Simulation summary

With r2SCAN, we obtain for YLuCr₂O₈ [Pmma] (2 + 2 superlattice) a mean Lu–neighbor distance (8 nearest neighbors) of 2.334 Å.